{"formula": "vanadium aluminum carbide", "sg": "P63/mmc", "case": "magnesium substitutional on vanadium", "xc": "DFT (r2SCAN)", "remark": "not checked against measurements", "solution energy of Mg relative to bulk Mg and bulk V [eV]": 2.08}
{"formula": "O-covered W(110) (0.50 ML, threefold sites, 2×1)", "case": "surface W atom (bonded to 2 O and 10 W, and to C of the adsorbate; 1.1 Å below the adsorbate-free surface's top heavy atom) beside the adsorbed product of the step ZnEt2 → ZnEt* + Et*, coverage 0.88 per nm²", "xc": "r2SCAN+rVV10", "remark": "the product may have lower forms", "d_min(W–O) [Å]": 2.06, "length of the longest tungsten–oxygen bond [Å]": 2.11, "shortest W–W bond [Å]": 2.61, "longest W–W bond length [Å]": 3.20, "surface–adsorbate W–C bond length [Å]": 2.51}
{"formula": "ZrO2, orthorhombic Pbca, antipolar, V_O site fraction 3.12%, uncompensated", "case": "clamped to the polar phase's (001) plane at -2% biaxial strain, in its own lowest orientation, Zr32O62 cell", "xc": "DFT-LDA", "remark": "not checked against measurements", "total energy difference with respect to the Pca2_1 ferroelectric film [meV per formula unit]": -41.8}
{"formula": "orthorhombic antimony sulfide", "case": "silver substitutional on antimony, on the 4c site with 6 S neighbours at a mean 2.84 Å, with the pure elements as reservoirs", "xc": "rev-vdW-DF2 with HSE06 band edges", "remark": "a lower state may be missing; not checked against measurements", "E_form (EF at midgap) [eV]": 0.82, "most stable charge state with the Fermi level at midgap [e]": -2}
{"formula": "alpha-aluminum oxide", "sg": "R-3c", "case": "gallium substitutional on aluminum next to a vacant aluminum site, charge -2, spin 1/2, about C1 symmetry, nucleus: Ga with 6 O at 1.81 to 2.19 Å, part of the defect, 4.13 Å from the atom with the most spin", "xc": "hybrid DFT (HSE06)", "remark": "the isotropic part lacks core polarization", "⁶⁹Ga isotropic hyperfine coupling [MHz]": -2.32, "Ga-69 dipolar hyperfine constant A_dip (A∥ = A_iso + 2A_dip) [MHz]": 0.30}
{"formula": "silicon-rich amorphous SiN:H containing 13 at.% hydrogen (modeled as Si52N56H16)", "case": "reaction Si-H + H2 → Si-H + H2 of one molecule with one Si-H bond, at one 1.5 Å bond picked for a low transition state, with the attacked Si bonded to 1 H, 1 N and 2 Si, and the leaving H to 1 Si", "xc": "PBE0-D3(BJ) on r2SCAN+rVV10 geometries", "remark": "barely checked against measurements; the glass is a bond-switching model; probably about 0.2 eV too low, to judge by coupled cluster on molecules; a higher saddle may lie on the way", "ETS (vs. free gas + empty glass) [eV]": 2.23, "reaction barrier measured from the molecule's most stable state beside the bond [eV]": 1.03}
{"formula": "amorphous In-Ga-Zn oxide (In:Ga:Zn = 1:1:2)", "case": "In atom (neighbours O at 2.08, 2.12, 2.16 and 2.19 Å; nearest metal Zn at 3.30 Å; 2.06 Å from the defect) at an O vacancy with one H 4.3 Å away (charge 0; as H on metal; the missing O was bonded to 2 In and 2 Zn; the metals nearest to the vacant site are Zn at 1.9 Å, In at 2.1 Å, Zn at 2.2 Å, Zn at 2.6 Å and Zn at 3.2 Å)", "xc": "DFT (r2SCAN)", "remark": "not checked against measurements; a learned potential made the glass; it may ionize in a larger cell; this method's Ga and In couplings were 30 to 70% too small in two measured radicals; the isotropic part lacks core polarization; this form is never the stable one in HSE06", "Fermi contact term for ¹¹⁵In [MHz]": 1333, "¹¹⁵In hyperfine coupling tensor principal component (smallest in magnitude) [MHz]": 1303, "¹¹⁵In A-tensor principal value (middle by absolute value) [MHz]": 1304, "largest-magnitude principal value of the ¹¹⁵In hyperfine tensor [MHz]": 1391}
{"formula": "CaAu2", "sg": "Imma", "xc": "r2SCAN + spin-orbit coupling", "remark": "not checked against measurements", "(ħω_p,a)² [eV²]": 33.5, "ħ²ω_p² (Drude, E ∥ b) [eV²]": 19.8, "ħ²ω_p² (Drude, E ∥ c) [eV²]": 27.0}
{"formula": "Ni2Al3", "sg": "P-3m1", "case": "rhodium diffusion by exchange with a vacancy, on Al's site, paired with a vacancy of Al", "xc": "optB86b-vdW on r2SCAN geometries", "remark": "not checked against measurements; the host rearranges differently round the pair and the lone vacancy; in the lowest pair an atom of Ni has filled the Al vacancy and left its own site empty", "solute–vacancy binding energy (positive = attractive) [eV]": 0.46}
{"formula": "antiferrodistortive STO", "case": "manganese substitutional on titanium, charge 0, spin 3/2, about C1 symmetry, nucleus: O with 1 Mn at 1.94 Å, 1 Ti at 1.94 Å and 3 Sr at 2.67 to 2.78 Å, 1.94 Å from the atom with the most spin", "xc": "r2SCAN on HSE06 geometries", "remark": "some of the distortion may be the host's own; its structure isn't quite that of the measured centre; in a test radical the isotropic part was over 25% off the all-electron value", "¹⁷O isotropic hyperfine coupling constant [MHz]": -0.87, "¹⁷O dipolar hyperfine coupling T (A∥ = a_iso + 2T) [MHz]": 1.90}
{"formula": "(101) face of α-cristobalite SiO2 bearing 2.4 –OSi(CH3)3 and 2.4 –OH groups per square nanometer", "case": "band of the antisymmetric C-H stretch of CH3 bonded to Si (5 modes per cell) at the reacting site after the step O-H* + HfCl4 → O-HfCl3* + HCl, 1.6 nm² cell", "xc": "DFT (PBEsol)", "remark": "not checked against measurements; one of several forms of this termination; the product may have lower forms", "infrared intensity I⊥ (per cell, field perpendicular to the surface plane) [km/mol]": 0.5}
{"formula": "amorphous In-Ga oxide (In:Ga = 2:1)", "case": "O atom (bonded to 3 In and 1 Ga; to 2 In and 1 Ga without the defect; 3.31 Å from the defect) at an O vacancy holding one H (charge -1; as H on metal; the missing O was bonded to 2 In and 1 Ga; nearest metals In at 1.9 Å, In at 2.0 Å, Ga at 2.8 Å, In at 3.4 Å and In at 3.4 Å)", "xc": "LAK on r2SCAN geometries", "remark": "such values missed their lab check; a learned potential made the glass; it may ionize in a larger cell; metals trap two of the electrons, and in HSE06 such forms are almost never as stable as charge +1; includes a lasting rearrangement of the glass", "NQCC C_Q for ¹⁷O [MHz]": -4.23}